Computed values

| formula | space group | method | calculated least direct gap [eV] | calculated band gap with spin-orbit coupling [eV] | calculated least direct gap with spin-orbit coupling [eV] |
|---|---|---|---|---|---|
| triclinic SrSbS2F | P-1, No. 2 | HSE06 | 2.10 | 2.04 | 2.08 |